Formula; Symmetry; System; Functional; Remark; Result
perovskite SrTiO3 with 1 Ti replaced by Hf in a supercell of 4 formula units; -; (110) film, 0% epitaxial strain, P1 structure; r²SCAN+rVV10; "not checked against measurements; for one orientation of the dopants"; maximum displacement d_max of O from its ideal site 0.35 Å
clean Ru(0001); -; "bis(2,4-dimethylpentadienyl)ruthenium adsorbed on a full inhibitor layer of acetylacetone (enol) (bound by Hacac → C5H7O2* + ½ H2; 2.5 per nm²), less one molecule per cell,, 1.57 nm² periodic slab model"; r²SCAN+rVV10; -; "shortest distance from the molecule's H to the surface's Ru 2.58 Å; z(Ru, precursor) − z(top heavy atom, undisturbed layer) 2.3 Å; Q_Bader(adsorbate) -0.01 e"
the reaction CH3CH(CH2)CH3* → CH3CH(CH)CH3* + H* on Al/Co-terminated CoAl(110); -; -; harmonic transition-state theory on r²SCAN+rVV10//rev-vdW-DF2; "the same calculation in rev-vdW-DF2 missed its lab check on barriers; the slab's lower magnetic state isn't used"; "log10(kf/s⁻¹) at 200 °C 10.5; log10(kf/s⁻¹) at 300 °C 11.0; log10(kf/s⁻¹) at 400 °C 11.3; log10(k_rev/s⁻¹) at 300 °C, per site at unit coverages 4.5"
wurtzite BeO; P63mc; Hf on Be's site, charge +2, no free-carrier scattering, averaged over directions; PBEsol (partly with r²SCAN force constants) + T-matrix and Boltzmann transport; "the same calculation in r2SCAN missed its lab check on dopants that give free carriers; the defect's scattering is probably a little low; rough, as a distortion around the defect is nearly unstable"; "critical defect density nc for a 10% loss of lattice thermal conductivity (LTC) at 300 K 3.3e+18 per cm³; critical defect density nc for a 50% loss of lattice thermal conductivity (LTC) at 300 K 4.8e+19 per cm³"
gaseous Si(NH2)(NMe2); -; name: amido(dimethylamido)silicon; ωB97M-V//ωB97X-D3(BJ); -; spin multiplicity of the lowest electronic state 1
Ni(iPr-amd)2 adsorbed on Si-terminated NiSi2(111); -; iPr-amd: N,N'-diisopropylacetamidinate; r²SCAN+rVV10//rev-vdW-DF2; the same calculation in rev-vdW-DF2 missed its lab check; "adsorption energy (negative values indicate binding) -3.35 eV; formation energy referenced to solid Ni and gas-phase CH4, NH3 and H2 13.49 eV"
TiAlN2; I41/amd; Ag migration by the interstitial mechanism, an ordered alloy; HSE06 on r²SCAN geometries; "not checked against measurements; a hybrid on so coarse a k-mesh is unreliable in a metal"; migration barrier in all three dimensions 1.41 eV
amorphous InGaZnO4 (cooled at 3 K/ps); -; "O atom (bonded to 1 In and 3 Zn; 2.95 Å from the defect) at an O vacancy holding two H (charge +2; as one H on metal and a hydroxyl; the missing O was bonded to 1 In, 1 Ga and 1 Zn; nearest metals In at 2.0 Å, Ga at 2.0 Å, Zn at 2.5 Å, Zn at 2.9 Å and Ga at 2.9 Å)"; DFT (r2SCAN); "such values missed their lab check; a learned potential made the glass"; "¹⁷O quadrupolar coupling constant C_Q -2.98 MHz; quadrupole asymmetry parameter η 0.73"